Simulation summary

interstitial oxygen close to the interface of a-HfO₂ on 1L MoS₂, at a depth of 3.7 Å in amorphous HfO₂ from interface 2, bonded to 1 Hf + 1 O for q = +1 and to 3 Hf for q = -2 by HSE06+D3(BJ) (remark: one site in one model; one charge is only metastable; the glass itself may hold the carrier; the defect moves or rebonds away from this site; its depth differs with its charge; this method missed its lab check) → Et − EV (+1/0, ML MoS₂) -0.26 eV, (+1/0) charge transition level relative to the monolayer MoS₂ CBM, measured downward 2.38 eV, defect level (+1/0) above EV of a-HfO₂ 0.60 eV, conduction band minimum of amorphous HfO₂ minus the (+1/0) charge transition level 4.95 eV